{"formula": "H + N system (two neutral atoms in free space)", "case": "lowest electronic state identified", "xc": "scalar-relativistic r2SCAN", "HOMO eigenvalue at an interatomic distance of 0.05 Å [eV]": -8.50, "HOMO eigenvalue at an interatomic distance of 0.07 Å [eV]": -8.94, "HOMO eigenvalue at an interatomic distance of 0.1 Å [eV]": -9.67, "HOMO eigenvalue at an interatomic distance of 0.125 Å [eV]": -10.19, "HOMO eigenvalue at an interatomic distance of 0.15 Å [eV]": -10.51, "HOMO eigenvalue at an interatomic distance of 0.2 Å [eV]": -10.19}
{"formula": "TS2 structure for aqueous-phase Si–N scission of Si(OH)3-NHSi(CH3)3 (a molecular model of SiCN) by the HF2⁻ anion", "case": "3 further explicit waters, etchant at 1 mol/L, associative path; at this point: Si-N breaks", "xc": "B3LYP-D4/C-PCM", "d(Si–N) for the bond to the leaving group [angstrom]": 2.356, "abs(ν_imag) [cm^-1]": 134}
{"formula": "anatase TiO2", "sg": "I41/amd", "case": "interstitial F", "xc": "hybrid DFT (HSE06)", "remark": "a lower state may be missing; this method missed its lab check", "lowest stable charge state [e]": -1}
{"formula": "Ti + In system (two neutral atoms in free space)", "case": "energies in the center-of-mass system, collision at zero impact parameter, lowest state found", "xc": "scalar-relativistic PBE0", "remark": "not checked against measurements", "apsis of the collision at 1 eV [angstrom]": 2.089, "apsis of the collision at 3 eV [angstrom]": 1.943, "apsis of the collision at 10 eV [angstrom]": 1.690, "apsis of the collision at 30 eV [angstrom]": 1.407, "apsis of the collision at 100 eV [angstrom]": 1.100, "apsis of the collision at 300 eV [angstrom]": 0.836}
{"formula": "gaseous MoOCl", "case": "name: chlorooxomolybdenum", "xc": "ωB97M-V//ωB97X-D3(BJ)", "remark": "a ground state's spin is unsure", "energy of the optimised anion relative to the vertically formed anion [eV]": -0.04}
{"formula": "amorphous ternary oxide containing indium and gallium in a mole ratio of 1 to 1", "case": "O atom (bonded to 3 In and 1 Ga; 2.69 Å from the defect) at an O vacancy holding two H (charge +2; as one H on metal and a hydroxyl; the missing O was bonded to 1 In and 2 Ga; nearest metals Ga at 1.6 Å, In at 2.1 Å, Ga at 2.7 Å, Ga at 3.0 Å and In at 3.2 Å)", "xc": "DFT (r2SCAN)", "remark": "not checked against measurements; a learned potential made the glass; without the cell's charged background, about 0.2 eV higher per unit of positive charge; with the core hole its sign may differ", "O 1s XPS binding energy shift (initial-state approximation) referenced to the mean of all O sites in the defect-free film [eV]": 0.07, "ΔEB(O 1s, initial state) with respect to the same site in the defect-free cell [eV]": 0.14}
{"formula": "three-step thermal ALD of TiAl on aluminum-terminated γ-phase TiAl(110) with Ti(CH3)Cl3, Al(CH3)3 and H2 dosed in that order", "case": "doses: 10 Pa for 2 s then 100 Pa for 10 s then 100 Pa for 10 s, with 5 s purges", "xc": "a mean-field microkinetic model on rev-vdW-DF2 (worse than guessing on published processes)", "remark": "this model missed its lab check; growth from the precursor alone may be false; the model has no sink for the precursor's carbon, so any that stays limits growth; saturation is unsure, as dense layers rebuild the surface; no growth of TiAl, with solid TiC favoured; that may be false, as this functional puts deposition too far uphill; not yet steady", "net growth per cycle (GPC) of Al at 100 °C [atoms/nm²]": 0.00, "net growth per cycle (GPC) of Ti at 100 °C [atoms/nm²]": 0.00}
{"formula": "YAlSi", "sg": "Cmcm", "case": "r²SCAN meta-GGA geometry, axes labelled b, c, a from longest to shortest", "xc": "LAK", "vF (Fermi-surface average) [×10⁵ m/s]": 7.68}